Q: What does r²SCAN+rVV10 give for TiN (100) [Fm-3m] on a NbO (100) [Pm-3m] substrate?
A: The work of separation W_sep is 4.14 J/m², the minimum atom–atom distance between film and substrate is 2.16 Å and the ΔΦ (TiN relative to NbO) is -0.581 eV.

Q: What does HSE06 with r²SCAN's spin-orbit shift give for a GaS/ZnPS3 heterobilayer?
A: The calculated Eg(ZnPS3) is 3.43 eV and the calculated Eg(GaS) is 3.30 eV.

Q: What does r²SCAN+rVV10 give for YSe (100) [Fm-3m] on a TaIr3 (100) [Pm-3m] substrate?
A: The work of separation W_sep is 3.33 J/m², the minimum atom–atom distance between film and substrate is 2.95 Å and the ΔΦ (YSe relative to TaIr3) is -1.90 eV.

Task: estimate the r²SCAN+rVV10 result for P-3m1 La2O2S(0001) on P-3m1 HfS2(0001).
Answer: work of separation W_sep 0.364 J/m², minimum atom–atom distance between film and substrate 3.08 Å and dipole-induced potential shift at the interface -0.268 eV

Q: What does r²SCAN+rVV10 with HSE06 band edges give for a MnPt (110) [P4/mmm] contact to RbHoSe2 (0001) [R-3m] (remark: this method failed a lab check: a barrier's change between two metals on one substrate; 4f levels left out)?
A: The n-type SBH is 2.52 eV and the p-type SBH is 0.0489 eV.

Q: What does r²SCAN+rVV10 give for K2O (111) [Fm-3m] on a Si (100) [Fd-3m] substrate, coincidence cell 4?
A: The work of separation W_sep is 0.491 J/m², the minimum atom–atom distance between film and substrate is 3.19 Å and the dipole-induced potential shift at the interface is -2.84 eV.

Task: estimate the r²SCAN result for tetragonal Zn2GeS4 (I-42m, tetragonal).
Answer: density 3.70 g/cm^3, E_hull (compound itself excluded from the hull) 7 meV/atom and crystal binding energy relative to isolated atoms 3.39 eV per atom

Q: What does r²SCAN+rVV10 give for CdSe (100) [F-43m] on an OsAs2 (101) [Pnnm] substrate?
A: The work of separation W_sep is 1.32 J/m², the minimum atom–atom distance between film and substrate is 2.41 Å and the dipole-induced potential shift at the interface is 0.957 eV.

Q: What does r²SCAN+rVV10 give for Ta3N5 (001) [Cmcm] on a B6P (01-12) [R-3m] substrate?
A: The work of separation W_sep is 3.36 J/m², the minimum atom–atom distance between film and substrate is 1.50 Å and the dipole-induced potential shift at the interface is -2.07 eV.

Task: estimate the r²SCAN result for the tetragonal HfCuGe2(1 0 3) surface (P4/nmm, tetragonal).
Answer: E_vac − EF 4.5 eV

Q: What does r²SCAN+rVV10 give for NbSi2 (0001) [P6222] on an In4Se3 (010) [Pnnm] substrate (remark: this method failed a lab check: work of separation)?
A: The work of separation W_sep is 0.692 J/m².

Task: estimate the r²SCAN+rVV10 with HSE06 band edges result for antimonene on PtTeSe (remark: this method failed a lab check: barrier for holes).
Answer: valence band offset of PtTeSe with respect to antimonene -0.448 eV